DFT (r2SCAN) predicts that an In atom (with a share of the trapped electrons; neighbours O at 2.12, 2.15 and 2.22 Å; nearest metal In at 2.82 Å; 1.8 Å from the defect) at an O vacancy with one H 2.6 Å away (charge -1; as H on metal; the missing O was bonded to 4 In; the metals nearest to the vacant site are In at 1.8 Å, In at 2.1 Å, In at 2.3 Å, In at 3.0 Å and In at 3.9 Å) in a-In2O3 (remark: such values missed their lab check, which had only other elements; a learned potential made the glass; it may ionize in a larger cell; metals trap two of the electrons, and in HSE06 such forms are almost never as stable as charge +1) has a ¹¹⁵In quadrupolar coupling constant C_Q of -270 MHz and an EFG tensor asymmetry of 0.29.
LAK on r²SCAN geometries gives an In atom (bonded to 5 O; to 6 O without the defect; 2.54 Å from the defect) at an O vacancy (charge +2; the missing O was bonded to 4 In; nearest metals In at 2.1 Å, In at 2.3 Å, In at 2.5 Å, In at 2.6 Å and In at 3.3 Å) in In-Zn-O in the amorphous phase (In:Zn at. ratio 2:1) (remark: such values missed their lab check, which had only other elements; a learned potential made the glass) a ¹¹⁵In quadrupolar coupling constant C_Q of 273 MHz.